1. Ba₂ZnTaO₆ in Fm3̄m: r2SCAN+rVV10 bulk modulus B 133 GPa
2. Ta2Mo4C3N3 in Pmm2: r²SCAN bulk modulus B 366 GPa
3. Cs₂MgTiTe₄ in C2/c: r2SCAN+rVV10 bulk modulus B 18 GPa
4. Ni₂Cr₂Ge₂O₉ in P3̄c1: r2SCAN+U bulk modulus B 227 GPa